Simulation summary

Crystal, Symmetry, Method, Result
MgCoSn2V3P6O24, #1, HSE06, calculated bandgap 1.8 eV
Sn8MgSr2, #123, r2SCAN, DOS at E_F with SOC 0.56 per eV per atom
MoSrCsF6, #74, r2SCAN+U, volume magnetization μ_0M 0.21 T
Mn3YBa2O7, #47, r2SCAN+U, elastic modulus c11 225 GPa; elastic modulus c12 111 GPa; elastic modulus c13 64.3 GPa; elastic modulus c22 229 GPa; elastic modulus c23 51.4 GPa; elastic modulus c33 199 GPa
Sn2MnCaBr8, #10, r2SCAN+U+rVV10, electron density-of-states effective mass 2.0 m_e; 300 K effective density of conduction-band states N_C 6.8e+19 per cm³; splitting between the lowest CB and the next like-spin CB 0.13 eV; hole effective mass m_h* 1.0 m_e; density of states effective mass of holes 1.9 m_e; effective density of states in the valence band at room temperature 6.5e+19 per cm³
NaNb3O8, Ibam, r2SCAN, average Bader charge of Na 0.90 e; average Bader charge of Nb 2.88 e; average Bader charge of O -1.19 e
Cs2GeVF6, #225, r2SCAN+U shifted to the HSE06 gap, "E_onset (direct absorption, α = 10/μm) 6.33 eV; absorption coefficient at 589 nm from direct transitions 0.00 per μm; theoretical maximum power conversion efficiency of a 0.5 μm thick solar cell from direct absorption 1.2 %"
Ba2Pd4Ge3Bi, P-4m2, r2SCAN, real part of the dielectric function at 633 nm -9.8; imaginary part of the dielectric function at 633 nm 14